Computed values

1. bare W(110), reaction Ru(tmm)(CO)3 → Ru(tmm)(CO)2* + CO* (Ru(tmm)(CO)3 = tricarbonyl(trimethylenemethane)ruthenium) at a full inhibitor layer of pyridine (bound by pyridine → C5H4N* + ½ H2; 4.7 per nm²), 1.48 nm² cell, gas at 10 Pa: transition-state theory on r2SCAN+rVV10 (remark: not checked against measurements; a higher saddle may lie on the way; an unconfirmed saddle; the inhibitors move aside, over an unknown barrier; with estimated vibrations) log10 of the prefactor of the reaction from the adsorbed state in s⁻¹ (250 °C) 10.4, log10 of the rate constant of the reaction from the adsorbed state in s⁻¹ (250 °C) -13.4